GGA-PBE gives LiHS [Ama2] an energy relative to the Pcca structure of 0.000 meV/atom.